{"compound": "one Br atom on free-standing monolayer H-phase MoS2 with a single S → O substitution in the upper S layer", "method": "transition-state theory on rev-vdW-DF2 on r2SCAN+rVV10 geometries", "remark": "not checked against measurements; bonds of the sheet break open; new bonds form within the sheet; the atom probably desorbs more easily than it passes; rough, by a factor of ten or more; no tunnelling", "log10 of the penetration rate constant in s⁻¹ from the landing site when arriving from above, 25 °C": -124.2, "log10 of the penetration rate constant in s⁻¹ from the landing site when arriving from above, 400 °C": -48.9}